SrCO3 (space group P21/m) by DFT (PBE) -> calculated density 3.53 g/cm³, energy above the convex hull of competing phases 11 meV atom⁻¹, cohesive energy Ec 6.05 eV/atom; vs lab value: SrCO3 (strontianite, Pnma): density = 3.7 g/cm³